Computed values

With transition-state theory on HSE06-D3(BJ)//r2SCAN+rVV10, we obtain for the reaction O-H* + Ru(acac)2(CO)2 → O-Ru(acac)(CO)2* + Hacac (Ru(acac)2(CO)2 = bis(acetylacetonato)dicarbonylruthenium) on methylated amorphous SiO2 (a model of SiOCH), with 2.8 Si-CH3 and 1.4 OH per nm² (1.45 nm² cell, gas at 10 Pa) (remark: r2SCAN+rVV10 missed its lab check on sticking probabilities; one patch of a glass that a learned potential made; the slab may have a lower form) a log10 of the rate constant of the reaction from the adsorbed state in s⁻¹ (250 °C) of 1.9.
Calculations on gaseous HCO (name: formyl radical) with CCSD(T)//ωB97X-D3(BJ) (remark: not checked against measurements) yield a vertical ionization energy of 9.22 eV, an adiabatic electron affinity of 0.31 eV and an anion vertical detachment energy of 0.56 eV.
With PBE0-D3(BJ), we obtain for the gas-phase reaction SiBr4 + NH3 → SiBr3(NH2) + HBr (remark: not checked against measurements; the barrier from the reactants' complex may be much higher) an activation enthalpy at 298 K (one step, from separated reactants) of 49.5 kJ/mol and an activation entropy at 298 K and 1 bar (one step, from separated reactants) of -141 J/(mol K).
With rev-vdW-DF2, we obtain for NCCN(ads) on Ir(111) a shortest bond from adsorbate N to surface Ir of 2.01 Å, a shortest bond from adsorbate C to surface Ir of 2.03 Å, a longest N-C bond length within the adsorbate of 1.36 Å and a C-C bond length within the adsorbate of 1.42 Å.
With ωB97X-D3(BJ), we obtain for gaseous ZrCl3(NHMe) (name: trichloro(methylamido)zirconium) a shortest Zr-Cl distance (center to ligand) of 2.333 Å, a longest Zr-Cl distance (center to ligand) of 2.346 Å, a Zr-N distance of 1.976 Å, a smallest Cl-Zr-Cl angle of 109 degrees, a largest Cl-Zr-Cl angle of 113 degrees and a Cl-Zr-N angle of 107 degrees.
With r2SCAN+rVV10, we obtain for the reaction HfCl4 → HfCl3* + Cl* at a full inhibitor layer of hexanethiol (bound by HexSH → C6H13S* + ½ H2; 5.7 per nm²), less one molecule per cell, on bare Ru(0001) (1.57 nm² cell) (remark: the inhibitors move aside, over an unknown barrier) a reacting Hf-Cl distance at the transition state of 3.02 Å, a reacting Hf-Ru distance at the transition state of 3.61 Å and a reacting Cl-Ru distance at the transition state of 2.47 Å.
Calculations on a nitrogen–aluminum divacancy (VN–VAl) in wurtzite AlN (charge +3, spin 3/2, about Cs symmetry, nucleus: Al with 4 N at 1.87 to 1.90 Å, 1.9 Å from the atom with the most spin, mean of 2 alike) with HSE06 (remark: a state with opposed spins is lower; the ground state is unsure) yield a quadrupole coupling eQVzz/h of ²⁷Al of 4.18 MHz, a field-gradient asymmetry η of 0.29, a net spin on the atom (in its Voronoi cell) of 0.003 electrons, a net s spin on the atom (in its PAW sphere) of -0.003 electrons, a net p spin on the atom (in its PAW sphere) of -0.004 electrons and a net d spin on the atom (in its PAW sphere) of 0.004 electrons.
Calculations on substitutional F at one S site next to a vacant S site in the same S plane of freestanding single-layer 2H-MoS<sub>2</sub> with r2SCAN+rVV10 + SOC (remark: such values missed their lab check) yield a transition level above valence band (+1/0) of 0.57 eV, a transition level below conduction band (+1/0) of 1.16 eV, a transition level relative to the vacuum level (+1/0) of -5.55 eV, a transition level above valence band (0/-1) of 1.66 eV, a transition level below conduction band (0/-1) of 0.07 eV and a transition level relative to the vacuum level (0/-1) of -4.46 eV.